ZrSeTe, sheet, +3% biaxial strain in its plane
functional: DFT (PBEsol)
remark: doubtful
work function: 4.92 eV

HfSnO4 (Cmmm)
functional: DFT (PBEsol)
electron effective mass: 0.34 electron masses